Computed values

Formula	Symmetry	Theory	Result
Sr2Ir2ZnGa	#72	r2SCAN meta-GGA	plasma frequency 3.25 eV; rms Fermi velocity 6.85 ×10⁵ m/s; resistivity times mean free path 34.4 ×10⁻¹⁶ Ω m²; lowest plasma frequency 1.42 eV; highest plasma frequency 3.89 eV; resistivity times mean free path along best axis 24.9 ×10⁻¹⁶ Ω m²
TaNi4Zn5	#123	r2SCAN meta-GGA	plasma frequency 4.37 eV; rms Fermi velocity 4.06 ×10⁵ m/s; resistivity times mean free path 12.1 ×10⁻¹⁶ Ω m²; lowest plasma frequency 3.73 eV; highest plasma frequency 4.65 eV; resistivity times mean free path along best axis 10.3 ×10⁻¹⁶ Ω m²
K2LiBaBr5	#36	r2SCAN+rVV10	mean Bader basin volume (K) 21.8 Å³; mean Bader basin volume (Li) 3.8 Å³; mean Bader basin volume (Ba) 27.1 Å³; mean Bader basin volume (Br) 40.8 Å³
Ca2RuNbO6	P21/m	r2SCAN meta-GGA	nearest neighbours (Nb–O) 1.97 Å; nearest neighbours (Ru–O) 2.01 Å; nearest neighbours (Ca–O) 2.33 Å
Y3Rh2PdSn3	#189	r2SCAN meta-GGA	field gradient Vzz (Y) 3.86 ×10²¹ V/m²; field gradient's asymmetry (Y) 0.39; field gradient Vzz (Rh) 17.7 ×10²¹ V/m²; field gradient's asymmetry (Rh) 0.00; field gradient Vzz (Pd) 6.51 ×10²¹ V/m²; field gradient's asymmetry (Pd) 0.00
Ca4Cu2Au5	#10	r2SCAN meta-GGA	field gradient Vzz (Cu) 5.31 ×10²¹ V/m²; field gradient's asymmetry (Cu) 0.18; quadrupole coupling size (Cu) 28.3 MHz; highest NQR line (Cu) 14.2 MHz
Ba2CuSi2O7	#15	r2SCAN meta-GGA	mean Bader charge (Ba) 1.65 e; mean Bader charge (Cu) 1.21 e; mean Bader charge (Si) 3.30 e; mean Bader charge (O) -1.59 e
KNH2 (potassamide)	#11	r2SCAN+rVV10 shifted to the HSE06 gap	onset of direct absorption at 1 per μm 3.71 eV; calculated onset above band gap 0.03 eV; onset of direct absorption at 10 per μm 5.94 eV; direct absorption at 589 nm 0.00 per μm; efficiency of an ideal solar cell 0.5 μm thick by direct absorption 0.5 %